| crystal | space group | system | theory | surface energy per unit area [J/m^2] |
|---|---|---|---|---|
| CaPd2Cu | I4/mmm | (107) surface | r2SCAN | 0.91 |
| (001)-oriented Ta2NbSe2S4 surface | Cmcm | - | vdW-DF3-opt2 | 0.21 |
| (311)-oriented eta-Hf4Zn2N surface | - | - | r2SCAN+rVV10 | 2.40 |
| (111)-oriented Pd3Cd surface | I4/mmm | - | r2SCAN | 1.45 |